formula & symmetry & system & method & result & experiment \\
\hline
Mn2O3 & Pbcn & transition: Néel & r²SCAN+U fit to orders, mean field & molecular-field Néel point (fit to ordered spin states) 158 K & - \\
CoCO$_{2}$Br$_{2}$ & I$\bar{4}$2d & transition: Néel & r²SCAN+rVV10 fit to orders & molecular-field Néel point (fit to ordered spin states) 213 K; Curie-Weiss temperature from energy mapping -222 K; width of the magnon spectrum from mapping the energies of magnetic orders onto a spin model 37 meV; magnon speed from a fit to the energies of magnetic configurations 14.8 km/s & - \\
SrMnP2 & Cmme & transition: Néel & r²SCAN fit to orders, mean field & molecular-field Néel point (fit to ordered spin states) 1510 K & - \\
NaVCl$_{3}$ & Pnma & transition: Néel & r²SCAN+rVV10 fit to orders & molecular-field Néel point (fit to ordered spin states) 16 K; Curie-Weiss temperature from energy mapping 2 K; width of the magnon spectrum from mapping the energies of magnetic orders onto a spin model 4 meV; magnon speed from a fit to the energies of magnetic configurations 0.9 km/s & - \\
beta-sodium ferrite & - & transition: Néel & r²SCAN fit to orders, mean field & molecular-field Néel point (fit to ordered spin states) 1671 K & - \\
NaMnF3 & I4/mcm & transition: Néel & r²SCAN+U fit to orders, mean field & molecular-field Néel point (fit to ordered spin states) 112 K & - \\
FeO (ferrous oxide) & C2/c & transition: Néel & r²SCAN+U fit to orders & molecular-field Néel point (fit to ordered spin states) 332 K; Curie-Weiss temperature from energy mapping -143 K; width of the magnon spectrum from mapping the energies of magnetic orders onto a spin model 55 meV; magnon speed from a fit to the energies of magnetic configurations 14.1 km/s & FeO (Fm-3m): Curie-Weiss temperature = -570 K (fcc magnetic ion lattice) \\
CrClF$_{2}$ & I4$_{1}$/amd & transition: Néel & r²SCAN+U fit to orders, mean field & molecular-field Néel point (fit to ordered spin states) 116 K & - \\